DFT results

crystal  case  functional  remark  log10(net TOF / s⁻¹) at 150 °C, without competing reactions  log10(net TOF / s⁻¹) at 250 °C, without competing reactions  log10(net TOF / s⁻¹) at 350 °C, without competing reactions
a-SiO$_2$ (4.1 OH/nm²)  reaction O-H* + HfCp(OMe)3 → O-Hf(C5H5)(OMe)2* + MeOH (HfCp(OMe)3 = (cyclopentadienyl)trimethoxohafnium) at a full inhibitor layer of (dimethylamino)trimethylsilane (bound by SiMe3(NMe2) + H* → SiC3H9* + C2H7N; 2.8 per nm²), 1.45 nm² cell, gas at 10 Pa  transition-state theory on HSE06-D3(BJ)//r2SCAN+rVV10  not checked against measurements; one patch of a glass that a learned potential made; the slab has a lower form; with estimated vibrations  -16.6  -14.8  -13.6
a-Si$_3$N$_4$ surface bearing 4.3 NH$_2$ groups and 4.3 NH groups per nm²  reaction Mo(CO)6 → Mo(CO)5* + CO at a full inhibitor layer of butylamine (bound by BuNH2 → C4H11N*; 1.7 per nm²), 1.16 nm² cell, gas at 10 Pa  transition-state theory on optB88-vdW//r2SCAN+rVV10  not checked against measurements; its edge-sharing tetrahedra may be unusually reactive; one patch of a glass that a learned potential made; the reference layer relaxed to a lower form; the slab has a lower form; with estimated vibrations  -3.9  -3.2  -2.6